Computed values

ordered AlTe0.25Se0.5S0.25 (space group No. 156) / PBE+D3(BJ) / elastic tensor component C13: 10.02 GPa / elastic tensor component C33: 36.79 GPa / elastic tensor component C44: 9.28 GPa / Poisson's ratio (Hill): 0.246
Th2PO2I (space group No. 99) / PBEsol / elastic tensor component C13: 23.93 GPa / elastic tensor component C33: 49.70 GPa / elastic tensor component C44: 33.32 GPa / Poisson's ratio (Hill): 0.164 / polycrystalline longitudinal elastic wave velocity vl: 3.520 km/s / speed of sound (shear waves, polycrystal): 2.232 km/s
Zn3SeTe2 (space group No. 119) / PBEsol / elastic tensor component C13: 43.50 GPa / elastic tensor component C33: 74.67 GPa / elastic tensor component C44: 33.67 GPa / Poisson's ratio (Hill): 0.299 / polycrystalline longitudinal elastic wave velocity vl: 3.952 km/s / speed of sound (shear waves, polycrystal): 2.116 km/s
In2AlN3 (space group No. 119) / PBE / elastic tensor component C13: 117.5 GPa / elastic tensor component C33: 192.8 GPa / elastic tensor component C44: 93.69 GPa / Poisson's ratio (Hill): 0.295 / theoretical Vickers hardness (Hv, empirical model): 10.23 GPa / polycrystalline longitudinal elastic wave velocity vl: 6.296 km/s
ordered NaBeAs0.5Sb0.5 (space group No. 187) / PBEsol / elastic tensor component C13: 9.96 GPa / elastic tensor component C33: 44.15 GPa / elastic tensor component C44: 15.60 GPa / Poisson's ratio (Hill): 0.213 / polycrystalline longitudinal elastic wave velocity vl: 4.769 km/s / speed of sound (shear waves, polycrystal): 2.881 km/s
Pb3ZrTi2O9 (space group P4mm) / PBE / elastic tensor component C13: 51.26 GPa / elastic tensor component C33: 37.61 GPa / elastic tensor component C44: 27.25 GPa / Poisson's ratio (Hill): 0.272 / polycrystalline longitudinal elastic wave velocity vl: 3.713 km/s / speed of sound (shear waves, polycrystal): 2.077 km/s
YPaO4 (space group No. 141) / PBEsol / elastic tensor component C13: 114.0 GPa / elastic tensor component C33: 421.6 GPa / elastic tensor component C44: 67.69 GPa / Poisson's ratio (Hill): 0.314 / polycrystalline longitudinal elastic wave velocity vl: 6.244 km/s / speed of sound (shear waves, polycrystal): 3.254 km/s
Al4Se3S (space group P3m1) / LDA / elastic tensor component C13: 11.74 GPa / elastic tensor component C33: 38.23 GPa / elastic tensor component C44: 8.68 GPa
L10 TiAl, constrained to the TiGa lattice / WC / elastic tensor component C13: 116.5 GPa / elastic tensor component C33: 179.8 GPa / elastic tensor component C44: 136.2 GPa / Poisson's ratio (Hill): 0.272 / polycrystalline longitudinal elastic wave velocity vl: 7.661 km/s / speed of sound (shear waves, polycrystal): 4.291 km/s [experiment: unstrained TiAl (γ, P4/mmm): Poisson's ratio = 0.238]
tetragonal SnTiO3 (space group No. 99) / PBEsol / elastic tensor component C13: 61.11 GPa / elastic tensor component C33: 56.50 GPa / elastic tensor component C44: 28.25 GPa / Poisson's ratio (Hill): 0.286 / polycrystalline longitudinal elastic wave velocity vl: 4.821 km/s / speed of sound (shear waves, polycrystal): 2.640 km/s
MgTe3 (space group P-421m) / PBE / elastic tensor component C13: 3.62 GPa / elastic tensor component C33: 10.57 GPa / elastic tensor component C44: 0.97 GPa / Poisson's ratio (Hill): 0.278
Mg3SeTe2 (space group P3m1) / PBEsol / elastic tensor component C13: 27.26 GPa / elastic tensor component C33: 64.52 GPa / elastic tensor component C44: 10.53 GPa / Poisson's ratio (Hill): 0.356 / polycrystalline longitudinal elastic wave velocity vl: 3.913 km/s / speed of sound (shear waves, polycrystal): 1.851 km/s
VTaN2 (space group No. 164) / LDA / elastic tensor component C13: 201.1 GPa / elastic tensor component C33: 873.1 GPa / elastic tensor component C44: 304.4 GPa / Poisson's ratio (Hill): 0.239 / polycrystalline longitudinal elastic wave velocity vl: 7.660 km/s / speed of sound (shear waves, polycrystal): 4.484 km/s
MgZn3S2Te2 (space group P3m1) / PBE+D3(BJ) / elastic tensor component C13: 35.14 GPa / elastic tensor component C33: 90.77 GPa / elastic tensor component C44: 16.71 GPa / Poisson's ratio (Hill): 0.339 / polycrystalline longitudinal elastic wave velocity vl: 4.237 km/s / speed of sound (shear waves, polycrystal): 2.090 km/s
Zn6SSe5 (space group No. 156) / AM05 / elastic tensor component C13: 47.92 GPa / elastic tensor component C33: 126.7 GPa / elastic tensor component C44: 21.47 GPa / Poisson's ratio (Hill): 0.342 / polycrystalline longitudinal elastic wave velocity vl: 4.526 km/s / speed of sound (shear waves, polycrystal): 2.217 km/s
ordered In0.5Al0.5P (space group No. 156) / r2SCAN / elastic tensor component C13: 39.57 GPa / elastic tensor component C33: 165.1 GPa / elastic tensor component C44: 33.77 GPa / Poisson's ratio (Hill): 0.276 / theoretical Vickers hardness (Hv, empirical model): 6.228 GPa / polycrystalline longitudinal elastic wave velocity vl: 6.019 km/s